First-principles data

* non-crystalline Ga-Zn oxide of metal composition Ga:Zn = 2:1, Zn atom (bonded to 5 O; to 4 O without the defect; 2.46 Å from the defect) at an O vacancy (charge +2; the missing O was bonded to 2 Ga and 1 Zn; nearest metals Ga at 2.0 Å, Ga at 2.3 Å, Zn at 2.5 Å, Ga at 3.1 Å and Ga at 3.4 Å): HSE06 on r2SCAN geometries (remark: such values missed their lab check; a learned potential made the glass; includes a lasting rearrangement of the glass) ⁶⁷Zn quadrupole coupling C_Q (eQV_zz/h) -26.4 MHz
* atomic O on the Si-terminated hexagonal MoSi2(10-11) surface, 1.4 × 10¹⁴ O atoms/cm², lowest-energy position: rev-vdW-DF2 signed vertical distance of O above the clean slab's top atoms 1.07 Å, shortest O–Si distance 1.68 Å, q_Bader(O) -1.57 e
* alpha-quartz SiO2 in P3_221, carbon–sodium complex (C_O–Na_i), charge 0, spin 1/2, about C1 symmetry, nucleus: C with 3 Si at 1.82 to 1.85 Å, part of the defect and with the most spin: r2SCAN on HSE06 geometries (remark: in a test radical the isotropic part was over 25% off the all-electron value) carbon-13 contact hyperfine coupling 116 MHz, dipolar part of the ¹³C hyperfine interaction, (A∥ − A_iso)/2 69.4 MHz
* Cl/Cu(111) with 9.1 Cl per nm² added to the bare surface, one impact of a neutral 15 eV Ar atom, θ = 0°, aim point 0.1 Å from the topmost Cu atom, impact parameters 1.83 Å to Cl at 1.6 Å above the top and 1.97 Å to Cl at 1.6 Å above the top, T = 0 K, depth positive below the host's topmost atom and negative above: r2SCAN molecular dynamics (remark: one trajectory, not a mean) instantaneous projectile kinetic energy (t = 1.3 fs) 15.02 eV, instantaneous projectile kinetic energy (t = 8.9 fs) 14.87 eV, instantaneous projectile kinetic energy (t = 16.7 fs) 13.87 eV, instantaneous projectile kinetic energy (t = 25 fs) 10.18 eV, instantaneous projectile kinetic energy (t = 31 fs) 6.44 eV, instantaneous projectile kinetic energy (t = 38.9 fs) 2.80 eV
* a C vacancy near the interface of nitrided SiO2 on the polar faces of 4H-SiC, 1.3 Å into the 4H-SiC from interface 1, the Si face, (0001), of 4H-SiC against nitrided SiO2, at a site bonded to 4 Si: HSE06 (remark: one site in one model; this method missed its lab check) -1/-2 trap level above the valence band edge of amorphous SiO2 5.67 eV, E_CBM(a-SiO2) − ε(-1/-2) 1.80 eV
* Zn-substituted polar orthorhombic ZrO2 with Zn on 3.12% of cation sites and 1.56% of the O sites vacant to compensate it, in-plane cell vectors of the polar phase's (001) plane scaled by 0% biaxial strain, own orientation of lowest energy, one special quasi-random Zr31ZnO63 cell: LDA (remark: not checked against measurements) energy relative to the polar orthorhombic Pca2_1 film 0.0 meV per formula unit
* non-crystalline In-Zn oxide of metal composition In:Zn = 5:1, H atom (neighbours In at 1.82 Å (which has 6 O), In at 2.24 Å (4 O), In at 2.26 Å (5 O); nearest O at 2.27 and 2.41 Å) at an O vacancy with one H 2.3 Å away (charge 0; as H on metal; the missing O was bonded to 3 In; the metals nearest to the vacant site are In at 1.9 Å, In at 2.1 Å, In at 2.2 Å, In at 2.9 Å and In at 3.3 Å): r2SCAN (remark: not checked against measurements; a learned potential made the glass; it may ionize in a larger cell; this form is never the stable one in HSE06) isotropic hyperfine coupling a_iso(¹H) 94.2 MHz, ¹H A-tensor principal value (smallest by absolute value) 91.7 MHz, ¹H hyperfine coupling tensor principal component (intermediate in magnitude) 92.6 MHz, principal value of A(¹H) with the largest magnitude 98.3 MHz
* the reaction AlH3(N(CH3)3)* → AlH3* + N(CH3)3* on Rh(111) precovered with 1.9 acac per nm², 1.57 nm² cell, acac: acetylacetonate: optB88-vdW//rev-vdW-DF2 (remark: the same calculation in rev-vdW-DF2 missed its lab check on clean surfaces' barriers; the barrier may be too high, as the path starts above the reactants' lowest state; only an estimate, as no saddle converged) transition-state energy referenced to the vapor-phase reactant -1.34 eV